At the r²SCAN level, Ta on Ge's site in rutile GeO2 (P42/mnm) (net spin 0 μB at charge +1 and 1 μB at charge 0) (remark: one charge would lose its carrier to a band; from an extrapolated curve; such values missed their lab check) shows a reorganization energy in charge state 0, from the optimized geometry of charge state +1 of 0.63 eV and a S (q = 0, from the q = +1 geometry) of 8.9.

At the DD-RSH-CAM level, Ba on W's site in 2H-WS2 (P63/mmc) (remark: not converged with the cell's size; unreliable, as a larger cell changes the relaxation energy greatly) shows a d<sub>FC</sub> (hole capture, initial charge state -2) of 0.08 eV.

At the HSE06 level, Sn on La's site in hexagonal La2O3 (P-3m1) (net spin 0 μB at charge +1 and 1 μB at charge 0, in a metastable form at charge +1) (remark: one charge is never the lowest (negative U); such values missed their lab check) shows a reorganization energy in charge state +1, from the optimized geometry of charge state 0 of 1.31 eV, a S (q = +1, from the q = 0 geometry) of 45, an effective mode energy in charge state +1, one-dimensional +1/0 configuration coordinate of 25 meV, a reorganization energy in charge state 0, from the optimized geometry of charge state +1 of 1.47 eV, a S (q = 0, from the q = +1 geometry) of 48 and an effective mode energy in charge state 0, one-dimensional +1/0 configuration coordinate of 27 meV.

According to HISS, a Cr dopant on an Al site in rhombohedral lanthanum aluminum oxide (R-3c) (spin-polarized, total moment 2 μB at charge state +1 and 3 μB at charge state 0) (remark: such values missed their lab check) has a reorganization energy in charge state +1, from the optimized geometry of charge state 0 of 1.05 eV, a S (q = +1, from the q = 0 geometry) of 19, an effective mode energy in charge state +1, one-dimensional +1/0 configuration coordinate of 50 meV, a reorganization energy in charge state 0, from the optimized geometry of charge state +1 of 1.11 eV, a S (q = 0, from the q = +1 geometry) of 20 and an effective mode energy in charge state 0, one-dimensional +1/0 configuration coordinate of 50 meV.

According to DD-r2SCAN, a Cr dopant on a B site in cubic boron monoarsenide (spin-polarized, total moment 2 μB at charge state +1 and 3 μB at charge state 0) (remark: may be a broken-symmetry spin state; such values missed their lab check) has a reorganization energy in charge state +1, from the optimized geometry of charge state 0 of 0.20 eV, a S (q = +1, from the q = 0 geometry) of 13, an effective mode energy in charge state +1, one-dimensional +1/0 configuration coordinate of 16 meV, a reorganization energy in charge state 0, from the optimized geometry of charge state +1 of 0.19 eV, a S (q = 0, from the q = +1 geometry) of 12 and an effective mode energy in charge state 0, one-dimensional +1/0 configuration coordinate of 16 meV.

According to DD-r2SCAN, a Re dopant on an In site in cubic indium sesquioxide (indium site having 6 oxygen neighbours, mean distance 2.19 Å, excess of spin-up over spin-down worth 0 μB at charge +4 and 1 μB at charge +3) (remark: such values missed their lab check) has a reorganization energy in charge state +4, from the optimized geometry of charge state +3 of 0.83 eV, a S (q = +4, from the q = +3 geometry) of 18, an effective mode energy in charge state +4, one-dimensional +4/+3 configuration coordinate of 42 meV, a reorganization energy in charge state +3, from the optimized geometry of charge state +4 of 0.85 eV, a S (q = +3, from the q = +4 geometry) of 18 and an effective mode energy in charge state +3, one-dimensional +4/+3 configuration coordinate of 41 meV.

At the DD-r2SCAN level, a Sr dopant on a Ga site in beta-gallia (C2/m) (gallium site having 6 oxygen neighbours, mean distance 2.00 Å, excess of spin-up over spin-down worth 1 μB at charge 0 and 0 μB at charge -1) (remark: the same atoms are lower as another defect; such values missed their lab check) shows a reorganization energy in charge state 0, from the optimized geometry of charge state -1 of 1.18 eV, a S (q = 0, from the q = -1 geometry) of 33, an effective mode energy in charge state 0, one-dimensional 0/-1 configuration coordinate of 30 meV, a reorganization energy in charge state -1, from the optimized geometry of charge state 0 of 1.40 eV, a S (q = -1, from the q = 0 geometry) of 33 and an effective mode energy in charge state -1, one-dimensional 0/-1 configuration coordinate of 37 meV.

According to DD-r2SCAN, the P-O pair (P<sub>Si</sub>–O<sub>i</sub>) in beta-trisilicon tetranitride (spin-polarized, total moment 1 μB at charge state -2 and 0 μB at charge state -3, not the lowest-energy structure but a metastable one at charge state -2) (remark: it has rearranged away from the named sites; one charge is never the lowest (negative U); such values missed their lab check) has a reorganization energy in charge state -2, from the optimized geometry of charge state -3 of 1.22 eV, a S (q = -2, from the q = -3 geometry) of 21, an effective mode energy in charge state -2, one-dimensional -2/-3 configuration coordinate of 53 meV, a reorganization energy in charge state -3, from the optimized geometry of charge state -2 of 1.48 eV, a S (q = -3, from the q = -2 geometry) of 24 and an effective mode energy in charge state -3, one-dimensional -2/-3 configuration coordinate of 57 meV.

According to HSE06, Ir on a lattice site in diamond cubic elemental silicon (Fd-3m) (remark: unreliable, as a larger cell changes the relaxation energy greatly) has a reorganisation energy λ for electron capture by a centre of charge +1 of 0.20 eV.

At the HSE06 level, a vacancy of Zn next to interstitial H in wurtzite ZnO (P63mc) (net spin 2 μB at charge +1 and 1 μB at charge 0) (remark: from an extrapolated curve; such values missed their lab check) shows a reorganization energy in charge state +1, from the optimized geometry of charge state 0 of 0.67 eV and a S (q = +1, from the q = 0 geometry) of 24.

At the DD-r2SCAN level, Al on Si's site in 3C-SiC (F-43m) (net spin 1 μB at charge 0 and 0 μB at charge -1) (remark: from an extrapolated curve; such values missed their lab check) shows a reorganization energy in charge state 0, from the optimized geometry of charge state -1 of 0.23 eV and a S (q = 0, from the q = -1 geometry) of 3.6.

At the r²SCAN level, an Ag dopant on a Sn site in rutile stannic oxide (spin-polarized, total moment 0 μB at charge state +1 and 1 μB at charge state 0) (remark: such values missed their lab check) shows a reorganization energy in charge state +1, from the optimized geometry of charge state 0 of 0.65 eV, a S (q = +1, from the q = 0 geometry) of 12, an effective mode energy in charge state +1, one-dimensional +1/0 configuration coordinate of 43 meV, a reorganization energy in charge state 0, from the optimized geometry of charge state +1 of 0.75 eV, a S (q = 0, from the q = +1 geometry) of 14 and an effective mode energy in charge state 0, one-dimensional +1/0 configuration coordinate of 43 meV.